{"compound": "scheelite-type RbTcO4", "method": "DFT (r2SCAN)", "ΔHf [eV per atom]": -1.85}
{"compound": "Sr2CaBiO6", "space_group": "#12", "method": "DFT (r2SCAN)", "ΔHf [eV per atom]": -2.22}
{"compound": "Ba2FeTiO6", "space_group": "P3m1", "method": "r2SCAN+U", "ΔHf [eV per atom]": -2.78}
{"compound": "AgSb4Te7", "space_group": "#164", "method": "r2SCAN+rVV10", "ΔHf [eV per atom]": -0.12}
{"compound": "VRu3Si", "space_group": "Cmcm", "method": "DFT (r2SCAN)", "ΔHf [eV per atom]": -0.45}
{"compound": "C4H4CuN3O3", "space_group": "#62", "method": "r2SCAN+rVV10", "ΔHf [eV per atom]": -0.13}
{"compound": "Cs2Li2US4", "space_group": "#12", "method": "r2SCAN+rVV10", "ΔHf [eV per atom]": -1.69}
{"compound": "CsLiAm2O4", "space_group": "#63", "method": "DFT (r2SCAN)", "ΔHf [eV per atom]": -2.63}
{"compound": "BaCaFeF7", "space_group": "#13", "method": "r2SCAN+U", "ΔHf [eV per atom]": -3.63}
{"compound": "CaBeAsF", "space_group": "#129", "method": "DFT (r2SCAN)", "ΔHf [eV per atom]": -2.08}
{"compound": "RbPrSiTe4", "space_group": "P21/m", "method": "r2SCAN+rVV10", "ΔHf [eV per atom]": -1.01}
{"compound": "ScMg2Cu", "space_group": "#139", "method": "DFT (r2SCAN)", "ΔHf [eV per atom]": -0.13}
{"compound": "C13H9N3O5", "space_group": "#4", "method": "r2SCAN+rVV10", "ΔHf [eV per atom]": -0.13}
{"compound": "MoZn5Al8", "space_group": "I-4m2", "method": "DFT (r2SCAN)", "ΔHf [eV per atom]": 0.00}
{"compound": "Ca3Mg2Ni2As4", "space_group": "#164", "method": "DFT (r2SCAN)", "ΔHf [eV per atom]": -0.97}
{"compound": "Rb2Ti(PO4)2", "space_group": "P-3", "method": "DFT (r2SCAN)", "ΔHf [eV per atom]": -2.69}